{"formula": "rhombohedral Be₂Zn₃S₃Te₂", "sg": "R3m, #160", "case": "strained +1.8% in shear between [0001] and [1-100]", "xc": "r2SCAN+SOC", "hole mass (harmonic mean over directions) [m_e]": 0.288}
{"formula": "CsClF6", "sg": "R-3m", "xc": "PBEsol", "remark": "doubtful", "hole mass (harmonic mean over directions) [m_e]": 6.668}
{"formula": "trigonal Zr₃Pt₂NiGe₃", "sg": "P3m1, #156", "xc": "PBEsol", "hole mass (harmonic mean over directions) [m_e]": 0.533}
{"formula": "cubic BaSrYFeO₆", "sg": "F-43m, #216", "xc": "r2SCAN", "remark": "doubtful", "hole mass (harmonic mean over directions) [m_e]": 1.371}
{"formula": "tetragonal Nd₂ScNO₃", "sg": "I4mm, #107", "xc": "PBEsol+U+SOC", "remark": "doubtful", "hole mass (harmonic mean over directions) [m_e]": 0.591}
{"formula": "tetragonal Ba₃Sc₂Cu₂O₅S₂", "sg": "I4/mmm, #139", "case": "-0.5% (110) biaxial strain", "xc": "r2SCAN", "hole mass (harmonic mean over directions) [m_e]": 1.288, "energy relative to the unstrained cell [meV/atom]": 0.584, "mean in-plane stress, positive in tension [GPa]": -0.896}
{"formula": "monoclinic RbTaP₂O₈", "sg": "C2/m, #12", "case": "[001] axis strained uniaxially by +0.5%", "xc": "PBEsol", "remark": "doubtful", "hole mass (harmonic mean over directions) [m_e]": 3.294}
{"formula": "orthorhombic ordered Mg₀.₇₅Hg₀.₂₅S₀.₇₅Se₀.₂₅", "sg": "Amm2, #38", "case": "at the lattice parameters of Cd₃HgS₃Se", "xc": "PBEsol", "hole mass (harmonic mean over directions) [m_e]": 0.436, "shear modulus (Hill average) [GPa]": 18.12, "Young's modulus (Hill average) [GPa]": 47.55, "Poisson's ratio (Hill average)": 0.312, "longitudinal speed of sound in a polycrystal [km/s]": 4.276}
{"formula": "monoclinic HfPtS₂Se₂", "sg": "Cm, #8", "xc": "r2SCAN+rVV10", "remark": "doubtful", "hole mass (harmonic mean over directions) [m_e]": 1.330}
{"formula": "trigonal NaBaLaBr₆", "sg": "P3, #143", "case": "ε_biax = +1% in the (0001) plane, all other strains zero", "xc": "r2SCAN+D4", "remark": "doubtful", "hole mass (harmonic mean over directions) [m_e]": 1.969}
{"formula": "Hf4O4TeS3", "sg": "I4mm", "xc": "r2SCAN+D3(BJ)", "hole mass (harmonic mean over directions) [m_e]": 0.493, "median energy of the optical transitions [eV]": 5.876}
{"formula": "monoclinic Ga₂Al₂NP₃", "sg": "Cm, #8", "case": "ε_biax = +2% in the (100) plane, all other strains zero", "xc": "PBEsol", "hole mass (harmonic mean over directions) [m_e]": 0.249, "energy relative to the unstrained cell [meV/atom]": 10.51, "mean in-plane stress, positive in tension [GPa]": 4.628}